DFT results

Compound	Theory	Remark	Result
tetragonal Dy₂O₂Te(101)/GaSe(0001) (P6₃/mmc)	r2SCAN+rVV10 with HSE06 band edges	4f levels left out	valence band offset (Dy₂O₂Te relative to GaSe) 1.52 eV; conduction band offset (Dy₂O₂Te relative to GaSe) 1.39 eV
C2/m As2Te3(100) on Fm-3m CaSe(100)	r2SCAN+rVV10	-	ideal work of separation 0.282 J m-2; shortest nearest-neighbor distance across the interface 3.15 Å; interface dipole potential step ΔV 0.231 eV
P-3m1 AgScSe2(10-10) on I4/mcm TlInSe2(110)	r2SCAN+rVV10	-	ideal work of separation 0.354 J m-2; shortest nearest-neighbor distance across the interface 3.04 Å; interface dipole potential step ΔV 1.02 eV
cubic LiGa(110)/cubic CdSe(110), coincidence cell 2	r2SCAN+rVV10	this method failed a lab check: work of separation	ideal work of separation 0.999 J m-2